{"compound": "amorphous Ga-Zn-O with Ga:Zn = 1:5", "system": "Zn atom (bonded to 4 O; 3.26 Å from the defect) at an O vacancy holding two H (charge +2; as one H on metal and a hydroxyl; the missing O was bonded to 2 Ga and 1 Zn; nearest metals Ga at 1.4 Å, Zn at 1.9 Å, Ga at 2.3 Å, Zn at 3.6 Å and Zn at 3.6 Å)", "method": "DFT (r2SCAN)", "remark": "not checked against measurements; a learned potential made the glass; includes a lasting rearrangement of the glass; without the cell's charged background, about 0.2 eV higher per unit of positive charge; with the core hole its sign may differ", "initial-state Zn 1s binding-energy shift (relative to its element's mean in the defect-free film) [eV]": -0.26, "initial-state Zn 1s binding-energy shift (relative to the same atom without the defect) [eV]": -0.02}
{"compound": "amorphous Al2O3 with 7.2 OH per nm²", "system": "intact adsorbed SF4, coverage 0.90 per nm²", "method": "r2SCAN on r2SCAN+rVV10 geometries", "remark": "one small patch, and a learned potential made the glass; the surface is metastable, as it has a lower form; partly dissociated, with a bond stretched by over 18%; at best metastable, as a reacted form is lower", "shift of the vacuum level by the adsorbate (relative to the adsorbate-free surface) [eV]": -0.48}
{"compound": "adsorbate-free buckled-dimer Si(100)-p(2×2) surface", "system": "one impact of a neutral 35 eV Ar atom, normal incidence, impact parameters 1.79 Å to top-layer Si and 0.84 Å to Si at depth 1.4 Å, slab at 0 K, depth measured from the topmost host atom, positive inward", "method": "r2SCAN molecular dynamics", "remark": "one trajectory, not a mean", "kinetic energy of the projectile (at 1 fs) [eV]": 34.99, "kinetic energy of the projectile (at 6 fs) [eV]": 34.89, "kinetic energy of the projectile (at 11 fs) [eV]": 34.43, "kinetic energy of the projectile (at 16.1 fs) [eV]": 33.04, "kinetic energy of the projectile (at 21.3 fs) [eV]": 29.99, "kinetic energy of the projectile (at 26.9 fs) [eV]": 25.05}
{"compound": "Al* + Ta(CH₃)₃Cl₂* → AlCl* + Ta(CH₃)₃Cl* on Al-terminated Al₃Ta(110)", "method": "r2SCAN+rVV10//rev-vdW-DF2", "remark": "the same calculation in rev-vdW-DF2 missed its lab check; an adsorbed state has a lower form, perhaps behind a barrier; the path may rise further; only an estimate, as no saddle converged", "activation barrier from the separately adsorbed reactants [eV]": 0.18}
{"compound": "free pair of neutral barium and gold atoms", "system": "lowest electronic state found, positive when Au carries the partial positive charge", "method": "scalar-relativistic r2SCAN", "dipole moment (0.9 Å apart) [D]": 0.50, "dipole moment (1 Å apart) [D]": -1.22, "dipole moment (1.1 Å apart) [D]": -4.05, "dipole moment (1.2 Å apart) [D]": -5.51, "dipole moment (1.3 Å apart) [D]": -6.38, "dipole moment (1.4 Å apart) [D]": -6.94}
{"compound": "β-Ga₂O₃", "space_group": "C2/m", "system": "Ge substitutional on Ga (Ge(Ga)), 4i Wyckoff site, 4 O neighbours, mean distance 1.85 Å", "method": "DFT (r2SCAN)", "Bader charge of the Ge atom (defect charge +1) [e]": 2.47}
{"compound": "the gas-phase ion-pair formation e⁻ + Ru(CO)4(NCMe) → Ru(CO)3(NCMe)⁻ + CO⁺ + e⁻", "system": "NCMe: acetonitrile", "method": "B2GP-PLYP-D3(BJ)//ωB97X-D3(BJ)", "remark": "not checked against measurements", "thermochemical threshold energy at 0 K [eV]": 14.34}
{"compound": "t-ZrO₂ (001) slab in vacuum (P42/nmc, 6 cation layers)", "system": "Miller indices referred to a 3.6 × 3.6 × 5.2 Å cell, 2 HF adsorbed per 26 Å² surface cell on each side", "method": "LDA on r2SCAN+rVV10 geometries", "remark": "not checked against measurements; it may have no barrier to the lower form; sensitive to the arrangement of H; only metastable", "magnitude of the difference between its faces' vacuum levels [eV]": 0.01}
{"compound": "low-density a-InGaZnO₄ model with ρ = 4.75 g·cm⁻³", "system": "In atom (bonded to 5 O at 2.07 to 2.22 Å), quenched, defect-free, sample ID 3", "method": "HSE06 on r2SCAN geometries", "remark": "such values missed their lab check, which had only other elements; a learned potential made the glass", "quadrupole coupling C_Q of ¹¹⁵In [MHz]": -221}
{"compound": "aqueous [WO4]²⁻", "system": "tetrahedral, singlet", "method": "ωB97M-V/SMD//B3LYP-D4 with no outer waters", "Wiberg bond order from W to oxo": 1.31}
{"compound": "strontium silver germanide SrAg₂Ge₂", "space_group": "I4/mmm", "system": "(110) single crystal, transport along [1-11], fully diffuse surface scattering (p = 0)", "method": "r2SCAN + a Boltzmann size-effect model", "remark": "not checked against measurements; its bulk resistivity comes from a calculation that missed its lab check", "thin-film resistivity at 295 K (5 nm thick) [μΩ cm]": 23.9, "thin-film resistivity at 295 K (10 nm thick) [μΩ cm]": 17.5, "thin-film resistivity at 295 K (20 nm thick) [μΩ cm]": 14.1}
{"compound": "the gas-phase dissociation SnMe2(SiH3)⁺ → SnMe(SiH3)⁺ (rearranged) + CH3", "method": "ωB97M-V//ωB97X-D3(BJ)", "remark": "not checked against measurements", "dissociation energy at 0 K [eV]": 2.44}
{"compound": "OH-terminated amorphous HfO₂ (6.7 OH nm⁻²)", "system": "reaction [C6H6N]* + HfI4 → I* + [C6H6N]HfI3 at a full inhibitor layer of aniline (bound by aniline + OH* → C6H6N* + H2O; 4.2 per nm²), lateral cell area 1.19 nm², under 10 Pa of gas", "method": "transition-state theory on rev-vdW-DF2//r2SCAN+rVV10", "remark": "not checked against measurements; from a constrained structure, not a true saddle; one patch of a glass that a learned potential made; with estimated vibrations", "log10 of the net rate per site in s⁻¹, ignoring competing reactions (150 °C)": -15.2, "log10 of the net rate per site in s⁻¹, ignoring competing reactions (250 °C)": -12.7, "log10 of the net rate per site in s⁻¹, ignoring competing reactions (350 °C)": -11.0}
{"compound": "the reaction Al(EtCp)Cl* → Al(EtCp)* + Cl* on Al/Ir-terminated IrAl(110)", "method": "RPBE//rev-vdW-DF2", "remark": "this method puts whole depositions too far uphill", "reaction energy (each species adsorbed separately) [eV]": 0.15}
{"compound": "reaction Ti(CH3CH(CH3)O)2(NH)* + H* → Ti(CH3CH(CH3)O)(NH)* + CH3CH(CH3)OH* on N/Ti-terminated TiN(100)", "method": "rev-vdW-DF2", "remark": "this method missed its lab check; the saddle is only one stage's, and another may be higher; DFT didn't follow the whole path", "activation barrier from the separately adsorbed reactants [eV]": 1.50}
{"compound": "gaseous Si2F6", "system": "name: hexafluorodisilane", "method": "CCSD(T)//ωB97X-D3(BJ)", "remark": "not checked against measurements", "anion vertical detachment energy [eV]": 2.26}
{"compound": "SiHBr + Br⁺ + 2e⁻ channel in the electron ionization of gas-phase SiHBr₂", "method": "PBE0-D3(BJ)//ωB97X-D3(BJ)", "remark": "not checked against measurements", "thermochemical threshold energy at 0 K [eV]": 14.60}
{"compound": "amorphous oxide with a metal composition of In:Ga:Zn = 5:1:6", "system": "Zn atom (bonded to 5 O; 3.77 Å from the defect) at an O vacancy (charge +2; the missing O was bonded to 1 In and 3 Zn; nearest metals Zn at 1.8 Å, Zn at 2.4 Å, Zn at 2.5 Å, Zn at 2.9 Å and In at 3.2 Å)", "method": "DFT (r2SCAN)", "remark": "such values missed their lab check; a learned potential made the glass; the sign means little, as η is near 1", "quadrupole coupling C_Q of ⁶⁷Zn [MHz]": 8.6, "field-gradient asymmetry η": 0.94}
{"compound": "otherwise clean Ge(001)-2×1 under −3.0% in-plane strain", "system": "reaction H* + H* → H2(g) (recombinative desorption) at neighbouring atoms of two dimers in one row (Ge-H and Ge-H), surface cell area 2.41 nm²", "method": "transition-state theory on HSE06-D3(BJ)//r2SCAN+rVV10", "remark": "r2SCAN+rVV10 missed its lab check on barriers; a state with two lone dangling bonds may have a lower, spin-polarized form; its electronic state is in doubt", "log10 of the rate constant of crossing the barrier in s⁻¹ (300 °C)": -2.9, "log10 of the rate constant of crossing the barrier in s⁻¹ (400 °C)": -0.4, "log10 of the rate constant of crossing the barrier in s⁻¹ (500 °C)": 1.5}
{"compound": "H₂ on hydroxylated rutile SnO₂ (110) with 4.7 on-top OH and 4.7 bridging OH groups per nm²", "system": "molecularly adsorbed at 0.78 per nm²", "method": "rev-vdW-DF2//r2SCAN+rVV10", "remark": "not checked against measurements; depends on the slab's thickness", "adsorption energy (negative if bound) [eV]": -0.06}
{"compound": "single Au atom on freestanding 1H-TaS₂ monolayer with one S vacancy in the top S layer", "system": "landing site when arriving from above", "method": "rev-vdW-DF2", "remark": "the same calculation in r2SCAN+rVV10 missed its lab check", "height above the sheet's mid-plane [Å]": 1.75}
{"compound": "yttrium atom replacing tungsten next to a missing sulfur atom in a free-standing 2H-WS₂ monolayer", "method": "hybrid DFT (HSE06)", "remark": "not checked against measurements", "formation energy when neutral (from hcp Y, bcc W and α-S) [eV]": 3.49}
{"compound": "GaP", "space_group": "F-43m", "system": "slip by 1/2[1-10] on (111), in the shuffle set, with 10×10²⁰ free holes per cm³", "method": "DFT (r2SCAN)", "remark": "not checked against measurements", "unstable stacking fault energy (also relaxed sideways) [mJ/m²]": 1424, "fraction of the slip at the energy's maximum (also relaxed sideways)": 0.5}
{"compound": "wz-Al₀.₆₇Sc₀.₃₃N with a cation-site B concentration of 12.5%", "system": "no applied stress, one SQS realization with cell contents Al₂₆Sc₁₆B₆N₄₈, uniformly poled (one domain)", "method": "DFT (PBEsol)", "remark": "not checked against measurements", "elastic constant C11 [GPa]": 277, "elastic constant C12 [GPa]": 147, "elastic constant C13 [GPa]": 122, "elastic constant C33 [GPa]": 158, "elastic constant C44 [GPa]": 92}